Computed values

| Crystal | Symmetry | Theory | Shear elastic modulus [GPa] | Elastic modulus (E) [GPa] | observed |
|---|---|---|---|---|---|
| KLuMnWO6 | P21, No. 4 | r²SCAN+U | 47 | 119 | - |
| Ti3MoB4 | Amm2, No. 38 | r2SCAN | 205 | 480 | - |
| MgSb2Se4 | C2/m, No. 12 | r²SCAN+rVV10 | 12 | 32 | - |
| BeGa2O4 | P21/m | r2SCAN | 53 | 144 | - |
| Sc2Au | Pnma, No. 62 | r2SCAN | 36 | 96 | - |
| Zr3S | P42/n, No. 86 | r²SCAN+rVV10 | 63 | 162 | - |
| ScMn4Al8 | I4/mmm, No. 139 | r2SCAN | 85 | 197 | - |
| CuPbAs | P4/nmm, No. 129 | r2SCAN | 8 | 23 | - |
| NiOsO4 | Cmmm, No. 65 | r2SCAN | 98 | 252 | - |
| ZrTi2O | Cmmm | r2SCAN | 97 | 241 | - |
| Hf4Co4Ge7 | I4/mmm, No. 139 | r2SCAN | 104 | 261 | - |
| LiV4O10 | P-1 | r²SCAN+U | 30 | 76 | - |
| Ho5Tl4 | P63/mcm, No. 193 | r2SCAN | 30 | 78 | - |
| MgCo6Ge6 | P6/mmm, No. 191 | r2SCAN | 102 | 257 | - |
| Cu2MoSe4 | I-42m | r²SCAN+D4 | 19 | 46 | - |
| PtSeS | P3m1, No. 156 | r²SCAN+D4 | 31 | 76 | - |
| SrNiGa3 | I4mm, No. 107 | r2SCAN | 37 | 95 | - |
| CuAl5 | P4/mmm, No. 123 | r2SCAN | 41 | 110 | - |
| Ca3In2Br8 | C2/m, No. 12 | r²SCAN+rVV10 | 4 | 11 | - |
| Ta4W | I4/m | r2SCAN | 75 | 202 | Ta0.8W0.2 (alloy, Im-3m): Young's modulus = 269 GPa (polycrystal, powder metallurgy, read from smoothed curve) |
| Fe2Co2Al | R-3m, No. 166 | r2SCAN | 106 | 265 | - |
| TbThNi2 | Amm2, No. 38 | r2SCAN | 24 | 65 | - |
| Fe3Al3Sn2 | P-1 | r2SCAN | 56 | 141 | - |
| Fe2Ge3O8 | C2/m, No. 12 | r²SCAN+U | 63 | 168 | - |